formula	space group	system	functional	remark	result	observed
AgCrO<sub>8</sub>P<sub>2</sub>	P-1	at 600 kelvin	r²SCAN+U	-	median v<sub>g</sub> (heat carriers, highest-κ direction) 2.3 km s⁻¹; median relaxation time of heat-carrying phonons along the highest-κ direction 3.7 ps	-
NaLiSi2O5·2H2O	C2/c	electrons	HSE06 + spin-orbit coupling	-	Seebeck coefficient α for a doping density of 1e+18/cm³ at room temperature -408 μV/K; Seebeck coefficient α for a doping density of 1e+19/cm³ at room temperature -217 μV/K; Seebeck coefficient α for a doping density of 1e+20/cm³ at room temperature -70 μV/K	-
CdInSSb	R3m	free holes	r²SCAN + spin-orbit coupling	The undoped crystal's own electrons and holes change the coefficient by 10 μV/K or more up to 10¹⁹ per cm³ at 300 K, up to 10¹⁹ at 600 K and up to 10²⁰ at 900 K, and the second set's often at heavier doping and lower temperature too. Those values hang on the gap, and on giving electrons and holes the same relaxation time. r2SCAN usually makes a gap too narrow. HSE06 gives these bands a gap of 0.04 eV	maximum power factor per unit relaxation time (PF/τ) at room temperature 4.0 ×10¹⁰ W/(m K² s); maximum power factor per unit relaxation time (PF/τ) at 600 K 8.7 ×10¹⁰ W/(m K² s); maximum power factor per unit relaxation time (PF/τ) at 900 K 18 ×10¹⁰ W/(m K² s)	-
ruarsite (RuAsS)	P21/c	holes	HSE06 + spin-orbit coupling	-	Seebeck coefficient α for a doping density of 1e+18/cm³ at 900 K 775 μV/K; Seebeck coefficient α for a doping density of 1e+19/cm³ at 900 K 578 μV/K; Seebeck coefficient α for a doping density of 1e+20/cm³ at 900 K 381 μV/K; Seebeck coefficient α for a doping density of 1e+21/cm³ at 900 K 194 μV/K	-
olivine AsFeLiO<sub>4</sub>	-	-	r²SCAN+U	-	average self-force constant of Li 43 N/m; average self-force constant of Fe 158 N/m; average self-force constant of As 786 N/m; average self-force constant of O 252 N/m	-
calcium platinum oxide (Ca<sub>2</sub>PtO<sub>4</sub>)	Cmmm	at 600 kelvin	DFT (r2SCAN)	-	100 × F<sub>cubic</sub>/F<sub>harmonic</sub> at classical thermal displacements 23; 100 × τ<sub>4ph</sub>⁻¹/τ<sub>total</sub>⁻¹ for heat-carrying modes 10; percentage contribution of tunneling to thermal conductivity 3	-
MnTiO3	Pnma	-	hybrid DFT (HSE06)	-	high-frequency dielectric constant 5.77; refractive index n 2.40; birefringence Δn 0.047; reflectivity below the band gap 0.170; electronic polarizability volume 7.58 Å³ per formula unit	MnTiO3 (pyrophanite): refractive index 2.48 (at 589 nm, anisotropic crystal); MnTiO3 (pyrophanite, R-3): size of the birefringence 0.27 (at 589 nm)
wurtz-kesterite Ag<sub>2</sub>S<sub>4</sub>SiZn	-	-	DFT (r2SCAN)	-	maximum Pockels coefficient r<sub>max</sub> 2.83 pm/V; largest product of the cubed refractive index and the Pockels coefficient 41.3 pm/V; highest n³r normalized by the relative permittivity in the field direction 4.79 pm/V	-